DFT results

DFT-r2SCAN predicts that BaCo2AsP in I4mm (remark: the magnetic order is undecided) has a site magnetic moment (max.) of 0.59 μ_B, a J_s of 0.14 T, a magnitude of the spin polarization at the Fermi level of 42 % and an energetic preference for ferromagnetism over the lowest-lying alternative ordering of 2 meV per magnetic atom.